Calculated properties

Crystal  Symmetry  Method  Lowest optical phonon at the zone centre (negative if imaginary) [cm⁻¹]
YAu2Ga2  P4/nmm  PET-MAD-S 1.6 (machine-learned potential)  40.25
Nb8Co  I4/mmm  PBEsol  108.2
Fe4Ni5  I4/mmm  MACE-MPA-0 (machine-learned potential)  148.4
Pd2NiAu  P4/mmm  PBEsol  89.57
MgHf2C  R3m  PBEsol  114.4
ZrAuGe2  P4/nmm  PBEsol  32.43
FeIr2Pd  R3m  MACE-MPA-0 (machine-learned potential)  66.55
LaCu2Zn4  I4/mmm  MACE-MPA-0 (machine-learned potential)  60.52
Sc4Ag2ZnGa  R-3m  MACE-MPA-0 (machine-learned potential)  57.59
NiAu4  I4/m  AM05  64.11
NiCu2Al  I-4m2  MACE-MPA-0 (machine-learned potential)  147.8
SrAg2GeS4  I222  PBEsol  50.09